PBE run on TiSnSi2O8 in P3, P3 order with 50% unlike pairs finished: energy relative to the P3 ordering with 25% unlike pairs = -10.76 meV atom⁻¹